Relaxed structures from a DFT study of MoBr4 adsorbed on Si-terminated Mo3Si(110) precovered with 5.9 I per nm²

They can include metastable forms and reference structures, such as a clean host or a free molecule. Learned potentials proposed many of the starting structures, and made any amorphous part.

A slab (Br4I8Mo49Si24, net moment 2 μB), relaxed in rev-vdW-DF2 with the first 32 atoms held:
85
Lattice="11.9807 0 0 -3.9936 11.2955 0 0 0 27.5" pbc="T T F"
Si 5.99 0 6
Si 9.984 1.412 6
Si 1.997 2.824 6
Si 5.99 4.236 6
Si -1.997 5.648 6
Si 1.997 7.06 6
Si 5.99 8.472 6
Si -1.997 9.884 6
Mo 0.499 0.706 6.865
Mo 3.494 0.706 6.865
Mo -0.499 3.53 6.865
Mo 8.486 3.53 6.865
Mo 4.493 6.354 6.865
Mo 7.488 6.354 6.865
Mo 0.499 9.178 6.865
Mo 3.494 9.178 6.865
Mo 7.987 0.706 7.729
Mo 5.99 2.118 7.729
Mo 3.994 3.53 7.729
Mo 1.997 4.942 7.729
Mo 0 6.354 7.729
Mo -1.997 7.766 7.729
Mo 7.987 9.178 7.729
Mo 5.99 10.589 7.729
Mo 1.498 2.118 8.594
Mo 10.483 2.118 8.594
Mo 6.489 4.942 8.594
Mo 9.485 4.942 8.594
Mo 2.496 7.766 8.594
Mo 5.491 7.766 8.594
Mo -1.498 10.589 8.594
Mo 1.498 10.589 8.594
Si 11.975 0 9.439
Si 3.992 1.418 9.44
Si 7.98 2.824 9.44
Si -0.001 4.242 9.439
Si 3.988 5.648 9.44
Si 7.986 7.065 9.44
Si -0.005 8.471 9.44
Si 3.991 9.889 9.439
Mo 9.418 0.627 10.322
Mo 6.541 0.795 10.325
Mo 5.425 3.452 10.324
Mo 2.548 3.619 10.325
Mo 1.432 6.275 10.325
Mo -1.444 6.441 10.325
Mo -2.56 9.098 10.323
Mo 6.541 9.264 10.322
Mo 1.998 0.705 11.123
Mo 0.004 2.121 11.122
Mo 9.984 3.529 11.123
Mo 7.989 4.943 11.125
Mo 5.99 6.352 11.125
Mo 3.996 7.767 11.125
Mo 1.996 9.175 11.124
Mo 0.002 10.59 11.124
Mo 4.385 1.949 12.129
Mo 7.612 2.279 12.127
Mo 0.392 4.77 12.13
Mo 3.619 5.099 12.13
Mo 8.38 7.595 12.127
Mo -0.374 7.923 12.129
Mo 4.388 10.419 12.126
Mo 7.614 10.741 12.116
Si 5.994 0.058 12.696
Si 9.928 1.389 12.688
Si 2.005 2.883 12.698
Si 5.937 4.21 12.698
Si -1.989 5.707 12.698
Si 1.944 7.034 12.698
Si 5.999 8.531 12.698
Si -2.049 9.858 12.696
I 11.241 0.472 14.807
I 3.317 1.972 14.845
I 7.234 3.267 14.844
I -0.675 4.794 14.843
I 3.24 6.101 14.844
I 7.332 7.635 14.841
I -0.759 8.919 14.844
I 3.316 10.466 14.836
Br 5.439 9.42 17.918
Br 9.826 2.046 18.056
Br -2.926 10.997 18.096
Mo 6.759 11.24 18.722
Br 6.679 11.169 21.104

A slab (Br4I8Mo49Si24, net moment 2 μB), relaxed in rev-vdW-DF2 with the first 32 atoms held:
85
Lattice="11.9807 0 0 -3.9936 11.2955 0 0 0 27.5" pbc="T T F"
Si 5.99 0 6
Si 9.984 1.412 6
Si 1.997 2.824 6
Si 5.99 4.236 6
Si -1.997 5.648 6
Si 1.997 7.06 6
Si 5.99 8.472 6
Si -1.997 9.884 6
Mo 0.499 0.706 6.865
Mo 3.494 0.706 6.865
Mo -0.499 3.53 6.865
Mo 8.486 3.53 6.865
Mo 4.493 6.354 6.865
Mo 7.488 6.354 6.865
Mo 0.499 9.178 6.865
Mo 3.494 9.178 6.865
Mo 7.987 0.706 7.729
Mo 5.99 2.118 7.729
Mo 3.994 3.53 7.729
Mo 1.997 4.942 7.729
Mo 0 6.354 7.729
Mo -1.997 7.766 7.729
Mo 7.987 9.178 7.729
Mo 5.99 10.589 7.729
Mo 1.498 2.118 8.594
Mo 10.483 2.118 8.594
Mo 6.489 4.942 8.594
Mo 9.485 4.942 8.594
Mo 2.496 7.766 8.594
Mo 5.491 7.766 8.594
Mo -1.498 10.589 8.594
Mo 1.498 10.589 8.594
Si 11.975 0 9.44
Si 3.992 1.418 9.44
Si 7.981 2.824 9.439
Si -0.001 4.242 9.44
Si 3.987 5.648 9.439
Si 7.985 7.065 9.439
Si -0.005 8.471 9.44
Si 3.992 9.889 9.439
Mo 9.419 0.628 10.323
Mo 6.541 0.794 10.323
Mo 5.425 3.45 10.325
Mo 2.548 3.618 10.323
Mo 1.431 6.274 10.326
Mo -1.445 6.441 10.323
Mo -2.561 9.1 10.322
Mo 6.542 9.267 10.325
Mo 1.997 0.704 11.125
Mo 0.002 2.118 11.125
Mo 9.984 3.528 11.124
Mo 7.989 4.942 11.123
Mo 5.989 6.35 11.122
Mo 3.994 7.767 11.122
Mo 1.996 9.177 11.124
Mo 0.002 10.591 11.125
Mo 4.388 1.949 12.13
Mo 7.614 2.274 12.127
Mo 0.391 4.769 12.13
Mo 3.619 5.096 12.126
Mo 8.382 7.594 12.118
Mo -0.378 7.922 12.127
Mo 4.385 10.42 12.128
Mo 7.615 10.75 12.128
Si 6 0.059 12.698
Si 9.931 1.385 12.697
Si 2.006 2.883 12.697
Si 5.938 4.209 12.698
Si -1.99 5.707 12.697
Si 1.942 7.039 12.696
Si 5.992 8.528 12.691
Si -2.049 9.857 12.697
I 11.222 0.438 14.844
I 3.325 1.976 14.848
I 7.25 3.264 14.834
I -0.676 4.796 14.847
I 3.22 6.116 14.83
I 7.308 7.63 14.813
I -0.762 8.911 14.845
I 3.327 10.439 14.847
Br 4.837 4.31 17.879
Br 5.158 8.163 18.079
Br 8.364 5.908 18.157
Mo 6.084 6.099 18.845
Br 5.953 5.991 21.222

A slab (Br4I8Mo49Si24), relaxed in rev-vdW-DF2 with the first 32 atoms held:
85
Lattice="11.9807 0 0 -3.9936 11.2955 0 0 0 27.5" pbc="T T F"
Si 5.99 0 6
Si 9.984 1.412 6
Si 1.997 2.824 6
Si 5.99 4.236 6
Si -1.997 5.648 6
Si 1.997 7.06 6
Si 5.99 8.472 6
Si -1.997 9.884 6
Mo 0.499 0.706 6.865
Mo 3.494 0.706 6.865
Mo -0.499 3.53 6.865
Mo 8.486 3.53 6.865
Mo 4.493 6.354 6.865
Mo 7.488 6.354 6.865
Mo 0.499 9.178 6.865
Mo 3.494 9.178 6.865
Mo 7.987 0.706 7.729
Mo 5.99 2.118 7.729
Mo 3.994 3.53 7.729
Mo 1.997 4.942 7.729
Mo 0 6.354 7.729
Mo -1.997 7.766 7.729
Mo 7.987 9.178 7.729
Mo 5.99 10.589 7.729
Mo 1.498 2.118 8.594
Mo 10.483 2.118 8.594
Mo 6.489 4.942 8.594
Mo 9.485 4.942 8.594
Mo 2.496 7.766 8.594
Mo 5.491 7.766 8.594
Mo -1.498 10.589 8.594
Mo 1.498 10.589 8.594
Si 7.988 2.806 9.415
Si -0.008 4.243 9.415
Si 7.985 7.054 9.431
Si 0.005 8.466 9.428
Si 4.003 9.907 9.445
Si 0.002 0.005 9.466
Si 3.989 1.414 9.45
Si 3.975 5.644 9.453
Mo 6.556 0.781 10.346
Mo 5.438 3.479 10.302
Mo 2.519 3.59 10.345
Mo 1.428 6.26 10.337
Mo -1.418 6.44 10.321
Mo -2.558 9.095 10.308
Mo 6.528 9.257 10.325
Mo 9.459 0.636 10.4
Mo -0.006 2.144 11.107
Mo 9.97 3.551 11.078
Mo 7.95 4.932 11.105
Mo 4.016 7.784 11.125
Mo 1.992 9.156 11.121
Mo -0.007 10.58 11.096
Mo 1.982 0.71 11.171
Mo 5.979 6.354 11.153
Mo 4.452 2.014 12.067
Mo 7.627 2.361 12.125
Mo 3.59 5.07 12.124
Mo 8.359 7.601 12.077
Mo 0.32 4.702 12.178
Mo -0.328 7.926 12.218
Mo 4.372 10.388 12.206
Mo 7.592 10.709 12.17
Si -1.993 5.669 12.616
Si -1.937 9.806 12.625
Si 1.987 7.041 12.657
Si 2.006 11.264 12.666
Si 10.013 1.411 12.776
Si 2.166 2.832 12.755
Si 5.898 4.184 12.781
Si 6.06 8.522 12.783
Mo 0.262 1.732 13.916
Br -0.321 4.202 14.645
Br -3.089 10.558 14.6
I 4.617 0.825 14.67
I 8.614 6.712 14.716
I 8.173 2.577 14.767
I 3.127 5.889 14.761
I 3.801 10.158 14.872
I -0.019 8.231 14.984
I 6.099 8.297 15.72
Br 2.069 2.315 15.81
I 5.802 4.33 15.762
Br 10.879 1.16 16.079

A slab (Br4I8Mo49Si24, net moment 2 μB), relaxed in rev-vdW-DF2 with the first 32 atoms held:
85
Lattice="11.9807 0 0 -3.9936 11.2955 0 0 0 27.5" pbc="T T F"
Si 5.99 0 6
Si 9.984 1.412 6
Si 1.997 2.824 6
Si 5.99 4.236 6
Si -1.997 5.648 6
Si 1.997 7.06 6
Si 5.99 8.472 6
Si -1.997 9.884 6
Mo 0.499 0.706 6.865
Mo 3.494 0.706 6.865
Mo -0.499 3.53 6.865
Mo 8.486 3.53 6.865
Mo 4.493 6.354 6.865
Mo 7.488 6.354 6.865
Mo 0.499 9.178 6.865
Mo 3.494 9.178 6.865
Mo 7.987 0.706 7.729
Mo 5.99 2.118 7.729
Mo 3.994 3.53 7.729
Mo 1.997 4.942 7.729
Mo 0 6.354 7.729
Mo -1.997 7.766 7.729
Mo 7.987 9.178 7.729
Mo 5.99 10.589 7.729
Mo 1.498 2.118 8.594
Mo 10.483 2.118 8.594
Mo 6.489 4.942 8.594
Mo 9.485 4.942 8.594
Mo 2.496 7.766 8.594
Mo 5.491 7.766 8.594
Mo -1.498 10.589 8.594
Mo 1.498 10.589 8.594
Si 11.975 0 9.439
Si 3.992 1.418 9.44
Si 7.98 2.824 9.44
Si -0.001 4.242 9.439
Si 3.987 5.648 9.44
Si 7.986 7.064 9.439
Si -0.005 8.471 9.44
Si 3.991 9.889 9.439
Mo 9.418 0.627 10.322
Mo 6.541 0.795 10.325
Mo 5.424 3.452 10.325
Mo 2.548 3.619 10.325
Mo 1.432 6.275 10.325
Mo -1.444 6.441 10.325
Mo -2.56 9.098 10.323
Mo 6.541 9.264 10.321
Mo 1.998 0.705 11.123
Mo 0.004 2.121 11.122
Mo 9.984 3.53 11.123
Mo 7.988 4.943 11.125
Mo 5.99 6.352 11.125
Mo 3.996 7.766 11.125
Mo 1.996 9.175 11.125
Mo 0.002 10.59 11.124
Mo 4.385 1.949 12.129
Mo 7.612 2.279 12.127
Mo 0.392 4.771 12.13
Mo 3.619 5.098 12.13
Mo 8.38 7.595 12.127
Mo -0.374 7.923 12.129
Mo 4.387 10.419 12.126
Mo 7.614 10.741 12.116
Si 5.995 0.058 12.697
Si 9.927 1.389 12.688
Si 2.005 2.883 12.698
Si 5.937 4.21 12.699
Si -1.989 5.706 12.698
Si 1.944 7.034 12.698
Si 5.999 8.531 12.698
Si -2.049 9.858 12.696
I 11.238 0.474 14.806
I 3.316 1.972 14.845
I 7.235 3.267 14.844
I -0.676 4.795 14.843
I 3.24 6.103 14.844
I 7.332 7.636 14.841
I -0.758 8.919 14.844
I 3.317 10.467 14.837
Br 5.456 9.444 17.922
Br 9.889 2.069 18.068
Br -2.885 10.987 18.051
Mo 6.81 11.248 18.706
Br 6.766 11.17 21.088

A slab (Br4I8Mo49Si24), relaxed in rev-vdW-DF2 with the first 32 atoms held:
85
Lattice="11.9807 0 0 -3.9936 11.2955 0 0 0 27.5" pbc="T T F"
Si 5.99 0 6
Si 9.984 1.412 6
Si 1.997 2.824 6
Si 5.99 4.236 6
Si -1.997 5.648 6
Si 1.997 7.06 6
Si 5.99 8.472 6
Si -1.997 9.884 6
Mo 0.499 0.706 6.865
Mo 3.494 0.706 6.865
Mo -0.499 3.53 6.865
Mo 8.486 3.53 6.865
Mo 4.493 6.354 6.865
Mo 7.488 6.354 6.865
Mo 0.499 9.178 6.865
Mo 3.494 9.178 6.865
Mo 7.987 0.706 7.729
Mo 5.99 2.118 7.729
Mo 3.994 3.53 7.729
Mo 1.997 4.942 7.729
Mo 0 6.354 7.729
Mo -1.997 7.766 7.729
Mo 7.987 9.178 7.729
Mo 5.99 10.589 7.729
Mo 1.498 2.118 8.594
Mo 10.483 2.118 8.594
Mo 6.489 4.942 8.594
Mo 9.485 4.942 8.594
Mo 2.496 7.766 8.594
Mo 5.491 7.766 8.594
Mo -1.498 10.589 8.594
Mo 1.498 10.589 8.594
Si 4.008 1.428 9.399
Si 7.974 2.826 9.408
Si 0.014 4.237 9.442
Si 7.985 7.069 9.402
Si 7.974 11.277 9.444
Si 3.99 5.648 9.474
Si 0.035 8.492 9.457
Si 3.972 9.87 9.5
Mo 9.443 0.616 10.331
Mo 6.568 0.767 10.295
Mo 5.417 3.46 10.335
Mo -1.408 6.437 10.276
Mo -2.553 9.102 10.316
Mo 2.549 3.608 10.357
Mo 1.457 6.286 10.378
Mo 6.499 9.235 10.352
Mo 2.001 0.758 11.068
Mo -0.007 2.105 11.13
Mo 9.975 3.476 11.08
Mo 8.004 4.968 11.059
Mo 5.99 6.386 11.149
Mo 0.007 10.627 11.073
Mo 3.982 7.754 11.206
Mo 1.973 9.181 11.317
Mo 7.67 2.268 12.044
Mo 8.378 7.631 12.025
Mo 4.358 1.904 12.087
Mo 7.547 10.716 12.093
Mo 0.416 4.742 12.22
Mo -0.589 7.921 12.211
Mo 4.437 10.481 12.245
Mo 3.589 5.003 12.323
Si 9.962 5.599 12.525
Si 6.067 4.254 12.626
Si -1.965 10.016 12.631
Si 6.121 0.161 12.688
Si 9.973 1.34 12.817
Si 2.04 2.8 12.755
Si 1.92 6.78 12.808
Si 6.024 8.489 12.878
I 1.201 8.823 14.187
Mo 1.851 4.698 14.492
I -2.276 7.372 14.536
Br -0.628 4.307 14.614
I 7.481 3.423 14.669
I -3.21 10.887 14.71
I 4.538 1.099 14.772
Br 4.295 5.036 14.854
I 3.996 10.53 14.988
I 6.234 7.833 15.41
I 10.242 1.581 15.841
Br 2.005 2.872 16.284
Br 1.466 6.342 16.433

A slab (Br4I8Mo49Si24, net moment 2 μB), relaxed in rev-vdW-DF2 with the first 32 atoms held:
85
Lattice="11.9807 0 0 -3.9936 11.2955 0 0 0 27.5" pbc="T T F"
Si 5.99 0 6
Si 9.984 1.412 6
Si 1.997 2.824 6
Si 5.99 4.236 6
Si -1.997 5.648 6
Si 1.997 7.06 6
Si 5.99 8.472 6
Si -1.997 9.884 6
Mo 0.499 0.706 6.865
Mo 3.494 0.706 6.865
Mo -0.499 3.53 6.865
Mo 8.486 3.53 6.865
Mo 4.493 6.354 6.865
Mo 7.488 6.354 6.865
Mo 0.499 9.178 6.865
Mo 3.494 9.178 6.865
Mo 7.987 0.706 7.729
Mo 5.99 2.118 7.729
Mo 3.994 3.53 7.729
Mo 1.997 4.942 7.729
Mo 0 6.354 7.729
Mo -1.997 7.766 7.729
Mo 7.987 9.178 7.729
Mo 5.99 10.589 7.729
Mo 1.498 2.118 8.594
Mo 10.483 2.118 8.594
Mo 6.489 4.942 8.594
Mo 9.485 4.942 8.594
Mo 2.496 7.766 8.594
Mo 5.491 7.766 8.594
Mo -1.498 10.589 8.594
Mo 1.498 10.589 8.594
Si 11.974 0.001 9.435
Si 3.991 1.417 9.423
Si 3.999 5.644 9.438
Si 7.992 7.05 9.435
Si -0.005 8.472 9.435
Si 3.985 9.879 9.434
Si 7.983 2.832 9.45
Si 0.002 4.254 9.468
Mo 9.41 0.642 10.319
Mo 6.535 0.819 10.319
Mo 5.449 3.432 10.339
Mo 2.536 3.619 10.315
Mo -1.447 6.425 10.33
Mo -2.559 9.088 10.321
Mo 6.561 9.245 10.302
Mo 1.454 6.293 10.351
Mo 1.989 0.707 11.112
Mo 0.001 2.124 11.12
Mo 5.995 6.358 11.096
Mo 3.994 7.764 11.14
Mo 2.001 9.178 11.128
Mo 0.007 10.6 11.099
Mo 9.975 3.509 11.152
Mo 7.982 4.922 11.172
Mo 4.422 10.481 12.037
Mo 4.373 1.909 12.098
Mo 3.559 5.121 12.078
Mo 8.37 7.574 12.133
Mo -0.37 7.92 12.075
Mo 7.59 10.728 12.093
Mo 0.445 4.835 12.17
Mo 7.602 2.242 12.302
Si 6.058 0.05 12.668
Si 9.963 1.381 12.718
Si 1.995 2.897 12.706
Si 5.976 4.186 12.688
Si -1.976 5.7 12.717
Si 6.004 8.524 12.686
Si -2.055 9.88 12.67
Si 1.98 7.062 12.864
I 4.707 5.16 14.705
I 11.223 0.426 14.821
I 3.238 1.76 14.772
I 7.5 7.691 14.835
I -0.793 8.991 14.755
I -0.699 4.836 14.876
I 7.653 2.391 15.088
I 2.574 7.899 15.293
Br 4.462 10.632 17.618
Br 5.517 6.985 18.335
Br 8.171 9.821 18.33
Mo 5.92 9.266 18.914
Br 5.542 9.605 21.242
